1. Co7Pt6 in #166, (10-11) surface plane, film thickness 4.0 Å: DFT-PBEsol density of states N(E) averaged over approximately EF ± 0.2 eV 1.141 states/eV per atom, spin polarization ratio near the Fermi energy -63.48 %, largest atomic spin magnetic moment 2.026 Bohr magnetons